Simulation summary

Crystal; Space group; System; Functional; Computed E_gap [eV]; measured
In2NiO4 spinel; -; ferromagnetic; PBEsol; 0.00; -
WSi2 (tungsten disilicide); Pnma; -; HSE06; 0.00; WSi2 (hexagonal, P6222): band gap 0.4 eV (film, resistivity vs temperature)
cyclododecasulfur (sulfur); -; biaxially strained by +0.8% in the (010) plane; HSE12; 3.56; unstrained S (Fddd): band gap 2.6 eV (300 K)
1T-NbTe2; P-3m1; -; r²SCAN; 0.00; NbTe2 (phase not stated): band gap 0 eV (metallic, no gap)